DFT results

RPBE predicts that S atom adsorbed on the clean Mo(110) surface (θ = 0.89 nm⁻²) has a min. d(S–Mo), adsorbate S to surface Mo of 2.41 Å.